Simulation summary

1. PH3 adsorbed on α-quartz SiO2(10-10) with 7.6 vicinal silanols per nm², coverage 0.76 per nm², intact: r2SCAN+rVV10 shortest nonbonded P···H distance between adsorbate P and surface H 2.27 angstrom, largest P-H bond length change, adsorbed minus free molecule -0.007 angstrom